DFT results

[r2SCAN molecular dynamics] clean W(110) + 1.2 O/nm², recoil ejection of W from the surface, one trajectory following a 11.45 eV push of W directly away from the surface along its normal, 10 W-W and 1 W-O bonds holding it, 1.16 Å beneath the uppermost atom, 0.85 nm² cell at 0 K: outward normal displacement of W at t = 159.25 fs = 3.53 Å, outward normal displacement of W at t = 207.25 fs = 4.03 Å, outward normal displacement of W at t = 261.25 fs = 4.51 Å